Relaxed structures from a DFT study of the gas-phase oxidative addition MoBr4 + CH3CH2I → Mo(C2H5)Br4I

They can include metastable forms and fragments. Learned potentials proposed many of the starting structures.

A free molecule (4 Br, 2 C, 5 H, 1 I and 1 Mo atoms, singlet), relaxed in ωB97X-D3(BJ):
13
pbc="F F F"
Mo 0.869 -0.185 -0.63
Br 1.73 -2.414 0.115
Br -0.831 -1.31 -1.916
Br 2.72 -0.293 -2.155
Br 1.941 0.838 1.27
C -0.89 0.871 0.186
H -1.692 0.987 -0.543
H -0.63 1.812 0.672
C -0.974 -0.323 1.07
H -1.873 -0.929 0.891
H -0.155 -1.103 0.883
H -0.794 -0.09 2.128
I 0.581 2.138 -1.971

The reactants' complex (4 Br, 2 C, 5 H, 1 I and 1 Mo atoms, triplet), relaxed in ωB97X-D3(BJ):
13
pbc="F F F"
Mo 0.936 -0.765 -2.156
Br 0.257 -2.366 -0.521
Br 3.24 -0.173 -2.448
Br 0.836 -2.271 -4.028
Br -0.799 0.688 -2.907
C -0.667 0.257 2.25
H -1.69 0.221 2.659
H -0.297 -0.775 2.159
H -0.031 0.795 2.968
C -0.696 0.947 0.9
H -1.299 0.414 0.155
H -1.033 1.99 0.954
I 1.242 1.039 0.015

A free molecule (4 Br, 2 C, 5 H, 1 I and 1 Mo atoms, singlet), relaxed in ωB97X-D3(BJ):
13
pbc="F F F"
Mo -0.05 -0.624 -1.272
Br 0.884 -2.191 0.263
Br -0.319 1.457 -2.52
Br 1.896 -0.92 -2.727
Br -1.255 -2.239 -2.554
C 0.141 0.716 0.386
H 1.188 0.715 -0.044
H -0.327 1.673 0.145
C 0.108 0.45 1.869
H 0.778 -0.36 2.179
H -0.916 0.203 2.186
H 0.4 1.374 2.397
I -2.528 -0.253 -0.309
